Calculated properties

At the DFT (PBE) level, Au2Pd2PtNi3 [Fmm2, No. 42] (remark: doubtful) shows an enthalpy of mixing ΔH_mix from the Pmm2 end members Pt2PdAu and Ni2PdAu of -21.54 meV per atom.